Computed values

gaseous Ir(CO)4, name: tetracarbonyliridium by ωB97X-D3(BJ) -> Ir Hirshfeld charge -0.01 e, charge per CO ligand (Hirshfeld) 0.00 e, Hirshfeld spin population on the Ir atom 0.28, Hirshfeld spin population ρs of each carbonyl 0.18
zinc-blende-type AlN alloyed with Er at a cation fraction of 16.7%, fully relaxed Al40Er8N48 supercell, one special quasi-random structure by PBEsol (remark: not checked against measurements) -> energy referenced to the wurtzite polymorph 73.2 meV per formula unit
gas-phase reaction Cu(NEt2) → Cu(NHEt) + C2H4 by PBE0-D3(BJ) (remark: not checked against measurements) -> one-step enthalpy of the transition state relative to the reactants at 298 K 211.6 kJ/mol, entropy of activation at 298 K and 1 bar (one step) 1 J/(mol K)
the gas-phase ion-pair formation e⁻ + SiFClI → SiClI⁺ + F⁻ + e⁻ by ωB97M-V//ωB97X-D3(BJ) (remark: not checked against measurements) -> thermodynamic energy threshold E_thr at 0 K 10.34 eV
gaseous IrClBr3, name: tribromochloroiridium by B2GP-PLYP-D3(BJ)//ωB97X-D3(BJ) (remark: a ground state's spin is unsure) -> ΔEel(doublet → quartet) 0.10 eV
tetragonal (P42/nmc) phase of ZrO2 doped with Gd on 12.5% of cation sites, with 3.12% of the O sites vacant for charge compensation, epitaxially strained to the (111) plane of the polar phase at 0% biaxial strain, in its own lowest-energy orientation, single Zr28Gd4O62 SQS by r²SCAN+rVV10 (remark: not checked against measurements; the tetragonal cell is distorted, and is tetragonal only on average) -> one third of the trace of the optical dielectric tensor 4.96
the reaction CH2OH* → CHOH* + H* on Ru(10-15) by r²SCAN+rVV10//rev-vdW-DF2 (remark: the same calculation in rev-vdW-DF2 missed its lab check) -> activation energy (Ea) relative to the adsorbed reactant state 0.51 eV
SiO2 on 4H-SiC(0001) and (000-1), C atom (bonded to 4 Si at 1.86 to 1.91 Å; 2.2 Å from the defect's centre; 3.8 Å into the 4H-SiC from the interface at the Si face (0001) of 4H-SiC) at interstitial H (charge -1; 2.5 Å into the 4H-SiC from the interface at the Si face (0001) of 4H-SiC) in a stack by HSE06 ΔSCF (remark: atoms' shifts narrowly missed their lab check; one small model of the interface) -> C 1s CLS vs. the mean BE inside defect-free 4H-SiC -0.65 eV
gas-phase abstraction Ir(EtCp)(chd) + OH → Ir(cyclo[C(CH2CH2)CHCHCHCH])(chd) + H2O, chd: 1,3-cyclohexadiene by PBE0-D3(BJ)//ωB97X-D3(BJ) (remark: the same calculation in ωB97M-V missed its lab check on transition metals' reaction enthalpies) -> ΔH of reaction at 298 K -69.7 kJ/mol
wurtzite AlN with Zn on 16.7% of the cation sites and Si on 16.7% of the cation sites, (0001) film at +1% biaxial strain, one quasi-random Al32Zn8Si8N48 cell by PBEsol (remark: the same calculation in r2SCAN+rVV10 missed its lab check) -> ε∞,⊥ 4.89, ε∞ parallel to c 5.09
an O vacancy with added 2 F near the interface of amorphous Al2O3 on amorphous SiO2, 0.6 Å into the amorphous Al2O3 from interface 1 by HSE06 (remark: one site in one model; not checked against measurements) -> ΔE of the passivation reaction with F2 molecules as reference, EF = midgap of a-Al2O3 (ΔE < 0 exothermic) -8.75 eV, ΔE for passivation by 2 HF with H2 released, negative if exothermic, EF at mid-gap of a-Al2O3 -2.94 eV
gas-phase dissociative electron attachment e⁻ + ZnMe(CH2Ph) → Zn(CH2Ph)⁻ + CH3 by ωB97M-V//ωB97X-D3(BJ) (remark: not checked against measurements) -> thermodynamic energy threshold E_thr at 0 K 1.78 eV
rock-salt ZrC by r²SCAN+rVV10//rev-vdW-DF2 (remark: not checked against measurements) -> E_form -1.04 eV/atom [observed: formation enthalpy = -0.976 eV/atom (NaCl type)]
bare Pt(111), one impact of a neutral 6.8 eV Xe atom, incident at 30° from the normal, on a line that passes 0.61 Å from Pt at the top and 0.42 Å from Pt 2.3 Å below the top, slab at 0 K, depths below the host's highest atom, negative above it by r²SCAN molecular dynamics (remark: one trajectory, not a mean) -> projectile's kinetic energy 118.7 fs into the simulation 0.79 eV, projectile's kinetic energy 160.2 fs into the simulation 1.83 eV, projectile's kinetic energy 196.2 fs into the simulation 2.20 eV, projectile's kinetic energy 232.2 fs into the simulation 2.22 eV, projectile's kinetic energy 268.2 fs into the simulation 2.17 eV, projectile's kinetic energy 304.2 fs into the simulation 2.13 eV
InGaZnO4 (amorphous), O atom (of a hydroxyl; neighbours Ga at 1.89 Å (which has 4 O), Ga at 1.89 Å (4 O); H at 1.005 Å; 1.0 Å from the defect) at interstitial H (charge +1; as a hydroxyl; nearest metals Ga at 2.4 Å, Zn at 2.6 Å, Ga at 2.6 Å, Ga at 3.1 Å and Zn at 3.1 Å), 1 eV broadening, energies calibrated against the measured ZnO peak by r²SCAN with half a core hole (remark: not checked against measurements; a learned potential made the glass) -> O K-edge XAS peak cross-section (1st of 2 peaks) 1.08 Mb, σ_peak (O K-edge, 2nd of 2 peaks) 1.49 Mb
the gas-phase reaction Sn(OEt)4 + HF → SnF(OEt)3 + EtOH by PBE0-D3(BJ) -> absolute wavenumber of the transition state's imaginary normal mode 364 cm^-1, interatomic distance between fluorine and hydrogen in the transition state, for the bond that breaks 1.112 Å, interatomic distance between tin and oxygen in the transition state, for the bond that breaks 2.056 Å, transition-state O-H bond length (bond being formed) 1.235 Å, transition-state Sn-F bond length (bond being formed) 2.304 Å